We ran r²SCAN on Sc3Ni3LiZn2Al3 (Imm2) and found that its mean separation ⟨d⟩ between lithium and its 8 closest neighbors is 2.648 Å.